Simulation summary

- bulk Ge (Fd-3m) containing Ga_Ge defects at a site fraction of 1.56% (6.8×10²⁰ cm⁻³), periodic dopants in charge state q = 0, undoped lattice parameters from r2SCAN, w/o SOC, CB edge taken as Ec(L): TASK on r2SCAN geometries (remark: not checked against measurements) shift of the valence band edge on doping (aligned at the host's cores) 0.093 eV, spectral weight kept by the valence band edge 98 %, share of the valence band edge on Ga 2.2 %, shift of the conduction band edge on doping (aligned at the host's cores) 0.065 eV, spectral weight kept by the conduction band edge 98 %, share of the conduction band edge on Ga 1.0 %
- Sb-substituted Si₃Ge (P-4m2, 4.17% of the Si sublattice, dopant concentration 1.5×10²¹ cm⁻³), ordered alloy, periodic array of neutral dopants, site beside 2 Si and 2 Ge, at the undoped r2SCAN lattice, site symmetry mm2, no spin-orbit coupling: r²SCAN (remark: not checked against measurements; another form is close in energy, and other methods may prefer it) shift of the valence band edge on doping (aligned at the host's cores) -0.080 eV, spectral weight kept by the valence band edge 97 %, share of the valence band edge on Sb 6.0 %, shift of the conduction band edge on doping (aligned at the host's cores) -0.092 eV, spectral weight kept by the conduction band edge 96 %, share of the conduction band edge on Sb 4.8 %